Relaxed structures from a DFT study of La on Zr's site next to Sc on Hf's site in HfZrO4 (Pc)

They can include metastable forms and reference structures, such as a clean host or a free molecule. Learned potentials proposed many of the starting structures, and made any amorphous part.

A periodic cell (Hf23LaO96ScZr23), relaxed in HSE06:
144
Lattice="-5.2703 -10.0914 5.0721 -5.2277 5.0457 -10.1443 5.2845 -5.0457 -10.1443" pbc="T T T"
Zr -0.123 -1.188 -17.735
O -1.361 -4.865 -16.486
O -1.371 0.178 -16.477
O -0.695 -2.197 -15.951
Hf -2.416 -6.225 -15.217
Hf 0.202 -3.872 -15.198
Hf -2.413 -1.177 -15.194
O -1.239 -4.812 -13.993
O -3.822 -5.258 -13.939
O -3.787 -0.175 -13.94
O -1.164 0.177 -13.948
O -1.974 -7.327 -13.484
O -4.571 -7.951 -13.403
O -4.51 -2.892 -13.41
O 0.735 -2.859 -13.405
O -1.9 -2.165 -13.382
Zr -2.793 -8.946 -12.691
La 0.019 -6.437 -12.67
Zr -5.38 -6.232 -12.676
Zr -2.712 -3.907 -12.673
Zr 2.523 -3.835 -12.67
Zr -0.125 -1.177 -12.667
Zr -2.749 1.185 -12.669
O -4.023 -10.289 -11.398
O -1.381 -9.899 -11.395
O -4 -5.243 -11.403
O -1.378 -4.87 -11.355
O 3.926 -4.879 -11.405
O -3.988 -0.203 -11.4
O -1.383 0.193 -11.402
O 1.362 -5.123 -11.332
O -3.345 -7.905 -10.873
O -5.958 -7.242 -10.868
O -3.315 -2.859 -10.863
O 1.929 -2.789 -10.874
O -5.96 -2.251 -10.887
O -0.686 -2.179 -10.858
O -3.36 2.193 -10.866
O -0.764 -7.313 -10.625
Hf -2.447 -11.265 -10.13
Hf 0.208 -8.972 -10.072
Hf -5.056 -8.914 -10.141
Hf -2.434 -6.231 -10.103
Hf 2.827 -6.158 -10.129
Hf -5.04 -3.893 -10.147
Hf 0.197 -3.858 -10.133
Hf -2.417 -1.187 -10.145
Hf -5.023 1.137 -10.117
O -3.809 -10.271 -8.871
O -1.185 -9.915 -8.85
O -3.818 -5.227 -8.859
O -6.438 -4.881 -8.902
O 4.059 -4.873 -8.884
O -3.795 -0.183 -8.88
O -6.423 0.155 -8.853
O -1.166 0.193 -8.878
O 1.441 -5.233 -8.845
O -1.174 -4.855 -8.848
O -7.171 -7.233 -8.351
O 3.361 -7.246 -8.391
O -4.544 2.187 -8.362
O -1.903 -12.252 -8.336
O -4.539 -7.923 -8.336
O 0.728 -7.937 -8.289
O -4.547 -2.884 -8.341
O 0.728 -2.859 -8.337
O -7.16 -2.204 -8.315
O -1.902 -2.169 -8.331
O -1.947 -7.18 -8.218
Zr -0.134 -11.283 -7.58
Zr -2.772 -8.905 -7.582
Zr 2.513 -8.912 -7.577
Zr -5.389 -6.236 -7.615
Zr -0.132 -6.224 -7.61
Zr -8.041 -3.881 -7.617
Zr -2.777 -3.853 -7.58
Zr 2.488 -3.852 -7.586
Zr -5.386 -1.202 -7.571
Zr -0.132 -1.176 -7.615
Zr -2.775 1.192 -7.606
O -6.682 -4.902 -6.392
O -4.027 -0.155 -6.353
O -1.384 0.21 -6.352
O 1.241 -10.284 -6.315
O -4.03 -10.248 -6.324
O -1.382 -9.895 -6.319
O -9.296 -5.266 -6.337
O -3.981 -5.301 -6.312
O 1.236 -5.237 -6.319
O -1.368 -4.836 -6.305
O -3.368 -2.812 -5.863
O -0.717 -12.279 -5.792
O -3.313 -7.909 -5.759
O 1.923 -7.905 -5.779
O -5.981 -7.248 -5.816
O -0.702 -7.211 -5.752
O -8.614 -2.873 -5.825
O 1.918 -2.861 -5.794
O -5.962 -2.155 -5.764
O -0.692 -2.173 -5.794
O -3.344 2.216 -5.817
Sc -5.167 -3.924 -5.274
Hf 0.19 -13.959 -5.076
Hf -2.449 -11.24 -5.058
Hf -5.071 -8.892 -5.062
Hf 0.202 -8.934 -5.061
Hf -7.69 -6.218 -5.068
Hf -2.375 -6.231 -5.095
Hf 0.191 -3.872 -5.069
Hf -2.441 -1.163 -5.146
O -3.728 -0.088 -3.879
O -3.823 -10.231 -3.794
O -1.198 -9.886 -3.794
O -9.114 -5.255 -3.816
O -6.482 -4.912 -3.837
O -1.168 -4.855 -3.759
O -1.162 0.194 -3.813
O -3.901 -4.973 -3.671
O -1.937 -12.253 -3.26
O -4.52 -7.805 -3.295
O -7.176 -7.234 -3.26
O -1.946 -7.168 -3.259
O -4.307 -3.622 -3.345
O 0.683 -2.865 -3.27
O -2.002 -2.116 -3.314
Zr -0.147 -1.158 -2.573
Zr -2.769 -8.892 -2.528
Zr -0.112 -6.274 -2.524
Zr -5.455 -6.198 -2.486
Zr -2.458 -3.747 -2.271
O -4.035 -10.271 -1.272
O -1.41 -9.922 -1.276
O -3.957 -5.236 -1.204
O -1.317 -4.966 -1.172
O -0.905 -2.386 -0.918
O -3.484 -2.732 -0.792
O -3.345 -7.929 -0.713
O -5.978 -7.219 -0.71
Hf -2.449 -11.267 -0.009
Hf -5.087 -8.919 -0.009
Hf -2.453 -6.277 0.043
O -3.84 -10.279 1.253
O -3.817 -5.238 1.311
O -4.568 -7.91 1.791

A periodic cell (Hf23LaO96ScZr23, charge -2), relaxed in HSE06:
144
Lattice="-5.2703 -10.0914 5.0721 -5.2277 5.0457 -10.1443 5.2845 -5.0457 -10.1443" pbc="T T T"
Zr -0.096 -1.158 -17.744
O -1.366 -4.854 -16.473
O -1.391 0.158 -16.527
O -0.671 -2.186 -15.928
Hf -2.395 -6.222 -15.215
Hf 0.219 -3.863 -15.213
Hf -2.4 -1.144 -15.23
O -3.671 -5.096 -14.002
O -3.806 -0.183 -13.957
O -1.114 -4.87 -13.944
O -1.196 0.196 -13.941
O -4.42 -8.141 -13.554
O -1.895 -7.221 -13.415
O -4.535 -2.854 -13.39
O 0.729 -2.861 -13.412
O -1.882 -2.154 -13.423
Zr -2.759 -8.968 -12.693
Zr -0.121 -6.233 -12.676
Zr 2.496 -3.855 -12.683
Zr -0.121 -1.149 -12.696
Zr -2.75 1.174 -12.674
La -5.278 -6.336 -12.595
Zr -2.715 -3.813 -12.65
O -3.956 -10.304 -11.417
O -1.354 -9.903 -11.389
O 1.261 -5.241 -11.407
O 3.874 -4.879 -11.441
O -1.336 -4.847 -11.407
O -4.011 -0.15 -11.408
O -1.364 0.202 -11.399
O -3.877 -5.073 -11.289
O -3.377 -7.805 -10.991
O -0.695 -7.23 -10.857
O 1.915 -2.858 -10.892
O -3.339 -2.754 -10.868
O -0.699 -2.183 -10.876
O -5.938 -2.149 -10.834
O -3.308 2.16 -10.815
O -6.018 -7.247 -10.552
Hf 2.836 -6.222 -10.151
Hf 0.198 -3.867 -10.153
Hf -2.438 -11.251 -10.144
Sc -5.029 -8.912 -10.072
Hf 0.197 -8.918 -10.144
Hf -2.433 -6.209 -10.149
Hf -5.061 -3.835 -10.103
Hf -2.417 -1.144 -10.132
Hf -5.06 1.186 -10.124
O -3.794 -10.29 -8.853
O -1.178 -9.914 -8.883
O 1.432 -5.249 -8.889
O -1.194 -4.863 -8.876
O 4.078 -4.897 -8.922
O -3.816 -0.187 -8.873
O -6.443 0.184 -8.871
O -1.18 0.19 -8.866
O -3.815 -5.236 -8.83
O -6.437 -4.842 -8.83
O 3.348 -7.235 -8.353
O -1.902 -12.272 -8.334
O 0.709 -7.917 -8.335
O -1.912 -7.231 -8.343
O -4.537 -2.866 -8.303
O 0.651 -2.906 -8.326
O -7.16 -2.167 -8.336
O -1.929 -2.166 -8.326
O -4.56 2.137 -8.284
O -4.518 -7.936 -8.225
O -7.238 -7.153 -8.174
Zr -0.136 -11.275 -7.601
Zr -2.769 -8.916 -7.591
Zr 2.483 -8.895 -7.596
Zr -5.389 -6.244 -7.6
Zr -0.154 -6.234 -7.606
Zr -8.009 -3.867 -7.611
Zr -2.766 -3.869 -7.589
Zr 2.462 -3.893 -7.613
Zr -5.399 -1.169 -7.602
Zr -0.138 -1.19 -7.6
Zr -2.772 1.187 -7.597
O -1.377 -9.927 -6.357
O -9.252 -5.258 -6.365
O -4.017 -10.281 -6.32
O 1.23 -10.275 -6.333
O -4.017 -5.244 -6.309
O 1.206 -5.234 -6.334
O -1.401 -4.867 -6.325
O -6.634 -4.843 -6.308
O -4.022 -0.194 -6.326
O -1.4 0.179 -6.335
O -0.701 -12.297 -5.791
O 1.916 -7.871 -5.817
O -0.708 -7.232 -5.786
O -3.33 -2.87 -5.775
O 1.894 -2.852 -5.802
O -8.576 -2.849 -5.843
O -5.942 -2.181 -5.79
O -0.718 -2.189 -5.783
O -3.315 2.169 -5.77
O -3.299 -7.931 -5.737
O -5.919 -7.224 -5.742
Hf 0.205 -14.014 -5.13
Hf -2.443 -11.263 -5.072
Hf -5.055 -8.923 -5.055
Hf 0.189 -8.913 -5.054
Hf -7.674 -6.245 -5.086
Hf -5.072 -3.88 -5.067
Hf 0.184 -3.872 -5.075
Hf -2.445 -1.171 -5.073
Hf -2.441 -6.229 -5.046
O -1.296 -9.81 -3.861
O -3.855 -10.308 -3.796
O -9.075 -5.374 -3.835
O -3.827 -5.228 -3.795
O -6.448 -4.877 -3.793
O -1.199 -4.855 -3.8
O -3.81 -0.181 -3.803
O -1.196 0.178 -3.822
O -2.04 -12.355 -3.349
O -4.551 -2.877 -3.258
O 0.701 -2.873 -3.269
O -1.928 -2.176 -3.262
O -4.542 -7.927 -3.246
O -7.165 -7.235 -3.246
O -1.938 -7.18 -3.209
Zr -0.155 -1.183 -2.557
Zr -2.767 -8.929 -2.53
Zr -5.402 -6.243 -2.521
Zr -0.151 -6.218 -2.519
Zr -2.782 -3.866 -2.53
O -4.05 -10.268 -1.263
O -4.032 -5.228 -1.259
O -1.411 -4.842 -1.252
O -1.46 -9.829 -1.161
O -3.364 -7.878 -0.709
O -5.982 -7.233 -0.722
O -3.349 -2.862 -0.722
O -0.708 -2.186 -0.731
Hf -5.081 -8.911 -0.004
Hf -2.459 -6.213 0.003
Hf -2.458 -11.275 0.054
O -3.861 -10.258 1.269
O -3.838 -5.22 1.268
O -4.564 -7.916 1.806

A periodic cell (Hf23LaO96ScZr23), relaxed in DD-r2SCAN (20.5% exact exchange):
144
Lattice="-5.2573 -10.0683 5.0593 -5.2122 5.0342 -10.1186 5.2723 -5.0342 -10.1186" pbc="T T T"
Zr -0.121 -1.181 -17.692
O -1.347 -4.847 -16.446
O -1.358 0.185 -16.437
O -0.688 -2.184 -15.9
Hf -2.408 -6.207 -15.18
Hf 0.203 -3.862 -15.161
Hf -2.406 -1.17 -15.158
O -1.239 -4.792 -13.962
O -3.818 -5.25 -13.911
O -3.784 -0.18 -13.91
O -1.168 0.187 -13.918
O -4.568 -7.943 -13.36
O -1.983 -7.291 -13.435
O -4.506 -2.895 -13.366
O 0.726 -2.859 -13.362
O -1.903 -2.147 -13.339
Zr -2.785 -8.925 -12.662
La 0.03 -6.43 -12.649
Zr -5.364 -6.215 -12.647
Zr -2.701 -3.897 -12.643
Zr 2.519 -3.824 -12.64
Zr -0.123 -1.17 -12.637
Zr -2.74 1.183 -12.64
O -4.003 -10.266 -11.371
O -1.366 -9.866 -11.367
O -3.981 -5.233 -11.376
O 3.923 -4.862 -11.377
O -3.969 -0.203 -11.373
O -1.371 0.198 -11.374
O 1.366 -5.114 -11.31
O -1.365 -4.853 -11.329
O -3.331 -7.889 -10.832
O -5.938 -7.218 -10.828
O -3.303 -2.855 -10.822
O 1.927 -2.786 -10.834
O -5.939 -2.24 -10.846
O -0.681 -2.168 -10.818
O -3.346 2.186 -10.828
O -0.752 -7.284 -10.581
Hf -2.44 -11.233 -10.107
Hf -5.043 -8.894 -10.117
Hf -2.426 -6.212 -10.082
Hf 2.821 -6.143 -10.108
Hf -5.027 -3.886 -10.123
Hf 0.196 -3.853 -10.113
Hf -2.411 -1.18 -10.12
Hf -5.009 1.135 -10.093
Hf 0.208 -8.95 -10.049
O -3.807 -10.253 -8.853
O -6.431 -4.859 -8.885
O 4.04 -4.853 -8.867
O -3.794 -0.19 -8.861
O -1.172 0.203 -8.859
O -1.189 -9.882 -8.833
O -3.816 -5.222 -8.843
O 1.429 -5.228 -8.831
O -1.18 -4.833 -8.83
O -6.414 0.165 -8.836
O 3.345 -7.218 -8.362
O -1.905 -12.21 -8.309
O -4.537 -7.916 -8.304
O 0.718 -7.93 -8.256
O -7.161 -7.203 -8.322
O -4.545 -2.89 -8.307
O 0.717 -2.863 -8.307
O -7.149 -2.184 -8.282
O -1.906 -2.15 -8.299
O -4.539 2.173 -8.332
O -1.951 -7.15 -8.188
Zr -0.132 -11.253 -7.564
Zr -2.764 -8.884 -7.566
Zr 2.508 -8.892 -7.561
Zr -5.376 -6.219 -7.599
Zr -0.132 -6.208 -7.594
Zr -8.019 -3.873 -7.602
Zr -2.768 -3.847 -7.564
Zr 2.481 -3.843 -7.572
Zr -5.37 -1.196 -7.553
Zr -0.13 -1.171 -7.598
Zr -2.765 1.19 -7.59
O -6.659 -4.886 -6.379
O 1.246 -10.262 -6.302
O -4.011 -10.227 -6.31
O -1.371 -9.868 -6.305
O -9.265 -5.255 -6.324
O -3.961 -5.294 -6.299
O 1.241 -5.228 -6.307
O -1.357 -4.821 -6.29
O -4.008 -0.155 -6.339
O -1.373 0.216 -6.336
O -0.713 -12.245 -5.767
O 1.921 -7.889 -5.753
O -5.963 -7.225 -5.791
O -8.587 -2.869 -5.798
O 1.917 -2.856 -5.769
O -3.354 -2.81 -5.834
O -0.686 -2.162 -5.766
O -3.332 2.212 -5.793
O -3.3 -7.894 -5.731
O -0.697 -7.189 -5.726
O -5.939 -2.14 -5.729
Sc -5.15 -3.914 -5.263
Hf 0.188 -13.927 -5.066
Hf -5.059 -8.873 -5.052
Hf 0.201 -8.914 -5.052
Hf -7.672 -6.199 -5.059
Hf -2.371 -6.212 -5.082
Hf 0.191 -3.863 -5.059
Hf -2.435 -1.157 -5.134
Hf -2.444 -11.21 -5.047
O -3.721 -0.084 -3.878
O -3.823 -10.214 -3.789
O -1.204 -9.854 -3.791
O -9.099 -5.248 -3.812
O -6.474 -4.889 -3.832
O -1.173 -4.835 -3.755
O -1.166 0.201 -3.808
O -3.895 -4.964 -3.676
O -4.516 -7.796 -3.279
O -4.313 -3.621 -3.324
O 0.671 -2.869 -3.253
O -2.015 -2.098 -3.294
O -1.941 -12.211 -3.242
O -7.165 -7.202 -3.242
O -1.951 -7.137 -3.24
Zr -0.148 -1.153 -2.569
Zr -2.762 -8.871 -2.525
Zr -0.11 -6.257 -2.52
Zr -5.439 -6.178 -2.483
Zr -2.453 -3.747 -2.272
O -4.018 -10.248 -1.271
O -1.399 -9.893 -1.275
O -3.936 -5.226 -1.209
O -1.306 -4.951 -1.171
O -0.898 -2.373 -0.904
O -3.473 -2.732 -0.781
O -3.333 -7.915 -0.698
O -5.959 -7.194 -0.699
Hf -2.445 -11.236 -0.013
Hf -5.076 -8.898 -0.011
Hf -2.446 -6.26 0.041
O -3.839 -10.261 1.244
O -3.817 -5.232 1.3
O -4.566 -7.901 1.796

A periodic cell (Hf23LaO96ScZr23, charge -2), relaxed in DD-r2SCAN (20.5% exact exchange):
144
Lattice="-5.2573 -10.0683 5.0593 -5.2122 5.0342 -10.1186 5.2723 -5.0342 -10.1186" pbc="T T T"
Zr -0.091 -1.153 -17.701
O -1.37 0.17 -16.482
O -1.349 -4.837 -16.432
O -0.661 -2.174 -15.876
Hf -2.384 -6.203 -15.179
Hf 0.223 -3.855 -15.176
Hf -2.389 -1.137 -15.193
O -3.661 -5.086 -13.973
O -1.114 -4.851 -13.912
O -3.8 -0.189 -13.926
O -1.198 0.204 -13.908
O -4.424 -8.146 -13.501
O -1.901 -7.192 -13.371
O 0.723 -2.864 -13.368
O -1.881 -2.136 -13.381
O -4.527 -2.858 -13.345
Zr -2.745 -8.95 -12.663
Zr 2.493 -3.847 -12.653
Zr -0.116 -1.143 -12.666
La -5.256 -6.323 -12.567
Zr -0.118 -6.217 -12.646
Zr -2.702 -3.805 -12.62
Zr -2.739 1.172 -12.644
O -3.932 -10.289 -11.391
O -1.338 -9.877 -11.362
O 1.267 -5.232 -11.38
O 3.874 -4.864 -11.412
O -1.321 -4.832 -11.379
O -3.989 -0.153 -11.38
O -1.349 0.206 -11.371
O -3.855 -5.062 -11.263
O -3.363 -7.792 -10.951
O 1.918 -2.856 -10.851
O -0.687 -7.21 -10.818
O -3.324 -2.751 -10.827
O -0.691 -2.173 -10.836
O -5.916 -2.137 -10.792
O -3.292 2.151 -10.774
O -5.988 -7.213 -10.499
Hf -2.428 -11.224 -10.119
Sc -5.016 -8.895 -10.051
Hf 0.199 -8.9 -10.119
Hf -2.424 -6.193 -10.124
Hf 2.829 -6.205 -10.127
Hf 0.2 -3.86 -10.128
Hf -5.045 -3.828 -10.081
Hf -2.409 -1.137 -10.108
Hf -5.045 1.182 -10.099
O -1.18 -9.884 -8.865
O 1.422 -5.244 -8.871
O 4.057 -4.877 -8.903
O -1.197 -4.844 -8.858
O -3.811 -0.192 -8.854
O -6.432 0.193 -8.853
O -3.789 -10.272 -8.837
O -3.811 -5.231 -8.814
O -6.427 -4.819 -8.813
O -1.182 0.198 -8.848
O -1.902 -12.232 -8.301
O 0.701 -7.91 -8.305
O -1.912 -7.203 -8.312
O 3.334 -7.205 -8.321
O -4.53 -2.87 -8.273
O 0.644 -2.911 -8.293
O -7.149 -2.148 -8.302
O -1.929 -2.149 -8.294
O -4.554 2.122 -8.252
O -4.513 -7.933 -8.188
O -7.229 -7.121 -8.14
Zr -0.131 -11.247 -7.582
Zr -2.757 -8.898 -7.573
Zr 2.48 -8.875 -7.579
Zr -5.373 -6.229 -7.588
Zr -0.149 -6.217 -7.588
Zr -7.985 -3.858 -7.592
Zr -2.755 -3.861 -7.572
Zr 2.46 -3.885 -7.597
Zr -5.381 -1.164 -7.585
Zr -0.133 -1.185 -7.582
Zr -2.76 1.184 -7.579
O -9.217 -5.249 -6.35
O -3.995 -10.262 -6.306
O 1.239 -10.255 -6.319
O -1.361 -9.899 -6.34
O -3.995 -5.236 -6.296
O 1.216 -5.224 -6.319
O -1.386 -4.851 -6.311
O -6.605 -4.828 -6.295
O -4.001 -0.197 -6.312
O -1.385 0.183 -6.32
O -0.692 -12.263 -5.759
O 1.917 -7.855 -5.792
O -0.7 -7.209 -5.759
O -8.548 -2.847 -5.811
O 1.898 -2.848 -5.773
O -5.92 -2.171 -5.763
O -0.709 -2.178 -5.754
O -3.283 -7.917 -5.708
O -5.897 -7.202 -5.716
O -3.315 -2.867 -5.748
O -3.299 2.158 -5.741
Hf 0.205 -13.985 -5.117
Hf -2.434 -11.235 -5.059
Hf -7.652 -6.229 -5.077
Hf -5.056 -3.874 -5.058
Hf 0.186 -3.865 -5.063
Hf -2.438 -1.165 -5.062
Hf -5.039 -8.904 -5.045
Hf 0.191 -8.893 -5.042
Hf -2.433 -6.212 -5.036
O -1.296 -9.78 -3.855
O -3.851 -10.289 -3.791
O -9.057 -5.371 -3.834
O -3.823 -5.223 -3.791
O -6.437 -4.859 -3.79
O -1.202 -4.835 -3.796
O -3.807 -0.188 -3.798
O -1.2 0.186 -3.816
O -2.046 -12.31 -3.327
O 0.692 -2.878 -3.25
O -4.537 -7.919 -3.228
O -7.152 -7.206 -3.229
O -1.939 -7.151 -3.191
O -4.548 -2.881 -3.241
O -1.931 -2.159 -3.243
Zr -0.153 -1.179 -2.551
Zr -2.757 -8.907 -2.526
Zr -5.385 -6.227 -2.518
Zr -0.147 -6.201 -2.514
Zr -2.772 -3.858 -2.526
O -4.029 -10.247 -1.26
O -4.011 -5.219 -1.257
O -1.447 -9.8 -1.16
O -1.397 -4.825 -1.25
O -3.351 -7.863 -0.693
O -5.961 -7.211 -0.707
O -3.336 -2.859 -0.708
O -0.702 -2.176 -0.716
Hf -5.068 -8.892 -0.005
Hf -2.452 -6.195 0.002
Hf -2.452 -11.241 0.052
O -3.858 -10.241 1.261
O -3.836 -5.215 1.261
O -4.561 -7.91 1.814

A periodic cell (Hf23LaO96ScZr23), relaxed in r2SCAN:
144
Lattice="-5.2808 -10.1022 5.078 -5.2348 5.0511 -10.1561 5.2962 -5.0511 -10.1561" pbc="T T T"
Zr -0.119 -1.186 -17.76
O -1.356 -4.863 -16.503
O -1.367 0.186 -16.495
O -0.69 -2.194 -15.955
Hf -2.417 -6.228 -15.24
Hf 0.205 -3.876 -15.22
Hf -2.415 -1.174 -15.217
O -3.83 -5.27 -13.962
O -1.24 -4.806 -14.014
O -3.795 -0.182 -13.962
O -1.168 0.19 -13.969
O -1.991 -7.313 -13.487
O -4.589 -7.97 -13.411
O -4.53 -2.907 -13.417
O 0.725 -2.873 -13.41
O -1.915 -2.152 -13.389
Zr -2.795 -8.957 -12.712
La 0.027 -6.448 -12.695
Zr -5.386 -6.236 -12.696
Zr -2.713 -3.91 -12.694
Zr 2.532 -3.838 -12.69
Zr -0.123 -1.175 -12.687
Zr -2.75 1.187 -12.689
O -4.024 -10.3 -11.41
O -1.376 -9.899 -11.405
O -4.001 -5.251 -11.416
O -1.373 -4.871 -11.37
O 3.939 -4.875 -11.417
O -3.989 -0.205 -11.412
O -1.379 0.199 -11.413
O 1.369 -5.133 -11.349
O -3.345 -7.912 -10.871
O -5.964 -7.245 -10.867
O -3.317 -2.863 -10.859
O 1.937 -2.794 -10.871
O -5.966 -2.25 -10.886
O -0.683 -2.179 -10.857
O -3.359 2.195 -10.865
O -0.755 -7.312 -10.62
Hf -5.063 -8.923 -10.157
Hf -5.048 -3.899 -10.164
Hf 0.199 -3.864 -10.152
Hf -2.42 -1.185 -10.16
Hf -2.45 -11.271 -10.147
Hf 0.211 -8.983 -10.088
Hf -2.435 -6.233 -10.121
Hf 2.838 -6.162 -10.147
Hf -5.03 1.14 -10.134
O -3.819 -10.29 -8.886
O -1.19 -9.913 -8.864
O -3.828 -5.242 -8.876
O 1.441 -5.248 -8.864
O -6.454 -4.873 -8.917
O 4.063 -4.866 -8.899
O -1.18 -4.847 -8.865
O -3.806 -0.194 -8.894
O -6.438 0.169 -8.868
O -1.171 0.206 -8.891
O -7.195 -7.226 -8.354
O 3.355 -7.238 -8.391
O -4.563 2.178 -8.364
O -1.918 -12.249 -8.339
O 0.717 -7.959 -8.286
O -4.56 -7.944 -8.336
O -4.568 -2.902 -8.34
O 0.717 -2.875 -8.339
O -7.185 -2.189 -8.315
O -1.918 -2.156 -8.331
O -1.962 -7.173 -8.22
Zr -0.132 -11.291 -7.594
Zr -2.775 -8.914 -7.597
Zr 2.521 -8.921 -7.592
Zr -5.397 -6.239 -7.629
Zr -0.13 -6.228 -7.627
Zr -8.053 -3.886 -7.633
Zr -2.779 -3.86 -7.595
Zr 2.494 -3.856 -7.602
Zr -5.393 -1.2 -7.585
Zr -0.13 -1.174 -7.628
Zr -2.777 1.193 -7.62
O -6.69 -4.902 -6.399
O -4.03 -0.156 -6.359
O -1.383 0.217 -6.356
O -4.032 -10.263 -6.33
O 1.249 -10.298 -6.322
O -1.38 -9.9 -6.325
O -9.307 -5.273 -6.344
O -3.979 -5.315 -6.32
O 1.244 -5.246 -6.327
O -1.363 -4.835 -6.312
O -3.368 -2.818 -5.856
O -0.715 -12.288 -5.785
O -3.315 -7.92 -5.751
O 1.929 -7.913 -5.771
O -5.989 -7.252 -5.81
O -8.624 -2.876 -5.818
O 1.925 -2.863 -5.79
O -5.966 -2.151 -5.751
O -0.689 -2.171 -5.785
O -3.347 2.221 -5.812
O -0.701 -7.217 -5.747
Sc -5.17 -3.928 -5.282
Hf -2.446 -1.163 -5.155
Hf 0.191 -13.974 -5.088
Hf -2.453 -11.248 -5.068
Hf -5.08 -8.903 -5.074
Hf 0.204 -8.945 -5.073
Hf -7.704 -6.22 -5.08
Hf -2.377 -6.236 -5.105
Hf 0.193 -3.876 -5.08
O -3.735 -0.087 -3.892
O -3.835 -10.251 -3.802
O -1.204 -9.883 -3.803
O -9.136 -5.269 -3.826
O -6.501 -4.905 -3.846
O -1.173 -4.849 -3.77
O -1.167 0.205 -3.821
O -3.907 -4.985 -3.686
O -1.952 -12.25 -3.256
O -4.542 -7.825 -3.292
O -7.203 -7.225 -3.254
O -1.969 -7.155 -3.253
O -4.341 -3.619 -3.331
O 0.673 -2.88 -3.266
O -2.023 -2.104 -3.307
Zr -0.146 -1.156 -2.58
Zr -2.773 -8.902 -2.536
Zr -0.11 -6.276 -2.533
Zr -5.463 -6.199 -2.494
Zr -2.467 -3.758 -2.282
O -4.039 -10.283 -1.273
O -1.408 -9.927 -1.277
O -3.958 -5.247 -1.209
O -1.315 -4.967 -1.172
O -0.897 -2.378 -0.9
O -3.483 -2.742 -0.773
O -3.348 -7.939 -0.698
O -5.986 -7.222 -0.698
Hf -2.455 -11.274 -0.015
Hf -5.099 -8.928 -0.014
Hf -2.457 -6.281 0.038
O -3.851 -10.298 1.248
O -3.829 -5.252 1.306
O -4.59 -7.93 1.802
